Compound & Space group & Functional & Remark & Magnetization M [Bohr magnetons per atom] \\
\hline
Mg2SbSe3Br & P-3m1 & r2SCAN+rVV10 & - & 0.0 \\
Ba₂HfReN₅ & Imma & DFT-r2SCAN & the magnetic order is undecided & 0.0 \\